Simulation summary

[HSE] Ho2CCl2 (space group No. 166): drain-induced barrier lowering of the n-type transistor = 121 mV/V, mobility of electrons along the channel = 78.0 cm²/(V s), rate at which polar phonons scatter the channel's electrons = 59.2 per ps, subthreshold swing of the n-type transistor = 80 mV per decade